r2SCAN meta-GGA predicts that AlGa2Zr2 (space group P4/mbm, No. 127) has a lightness (L*) of 77, an a* of -1, a b* coordinate in CIELAB colour space of 2 and a CIE 1976 a,b chroma of 2.
r2SCAN meta-GGA predicts that SnZn3Mg2 (space group P63/mmc, No. 194) has a lightness (L*) of 87, an a* of 2, a b* coordinate in CIELAB colour space of -2 and a CIE 1976 a,b chroma of 3.
r2SCAN meta-GGA predicts that WNb15 (space group Cmmm, No. 65) has a lightness (L*) of 79, an a* of 1, a b* coordinate in CIELAB colour space of -2 and a CIE 1976 a,b chroma of 2.
r2SCAN meta-GGA gives Ga4Cu3RuCa2 (space group P-4m2, No. 115) a lightness (L*) of 85, an a* of 1, a b* coordinate in CIELAB colour space of 5 and a CIE 1976 a,b chroma of 6.
r2SCAN meta-GGA gives Fe2YGe2 (space group I4/mmm, No. 139) a lightness (L*) of 73, an a* of 3, a b* coordinate in CIELAB colour space of 5 and a CIE 1976 a,b chroma of 6.
r2SCAN meta-GGA gives LaMg2Zn2Ga2 (space group R-3m) a lightness (L*) of 80, an a* of -2, a b* coordinate in CIELAB colour space of -1 and a CIE 1976 a,b chroma of 3.
r2SCAN meta-GGA gives ZnPdNb (space group Cmcm, No. 63) a lightness (L*) of 83, an a* of 1, a b* coordinate in CIELAB colour space of 11 and a CIE 1976 a,b chroma of 11.
r2SCAN meta-GGA predicts that Co4MnTa (space group F-43m, No. 216) has a lightness (L*) of 80, an a* of 2, a b* coordinate in CIELAB colour space of 3 and a CIE 1976 a,b chroma of 4.
r2SCAN meta-GGA gives SnYLa2O (space group P4/mmm, No. 123) a lightness (L*) of 72, an a* of -1, a b* coordinate in CIELAB colour space of 0.00 and a CIE 1976 a,b chroma of 1.
r2SCAN meta-GGA gives Au2ScSr (space group Fm-3m, No. 225) a lightness (L*) of 75, an a* of 3, a b* coordinate in CIELAB colour space of 5 and a CIE 1976 a,b chroma of 6.
r2SCAN meta-GGA predicts that Sc3P2 (space group Pnma, No. 62) has a lightness (L*) of 61, an a* of 3, a b* coordinate in CIELAB colour space of -9 and a CIE 1976 a,b chroma of 9.
r2SCAN meta-GGA gives PdSr2Si (space group Amm2, No. 38) a lightness (L*) of 73, an a* of 4, a b* coordinate in CIELAB colour space of 4 and a CIE 1976 a,b chroma of 5.
r2SCAN meta-GGA predicts that Ga2Pt4NiSc (space group P4/mmm, No. 123) has a lightness (L*) of 78, an a* of 0.00, a b* coordinate in CIELAB colour space of 3 and a CIE 1976 a,b chroma of 3.
r2SCAN meta-GGA predicts that Pd8LaCa3 (space group R3m, No. 160) has a lightness (L*) of 78, an a* of 4, a b* coordinate in CIELAB colour space of 7 and a CIE 1976 a,b chroma of 8.
r2SCAN meta-GGA predicts that InPtSb (space group P4/nmm, No. 129) has a lightness (L*) of 75, an a* of 5, a b* coordinate in CIELAB colour space of -4 and a CIE 1976 a,b chroma of 7.
r2SCAN meta-GGA predicts that Ag2CaSi2 (space group P4/nmm, No. 129) has a lightness (L*) of 77, an a* of 10, a b* coordinate in CIELAB colour space of 17 and a CIE 1976 a,b chroma of 20.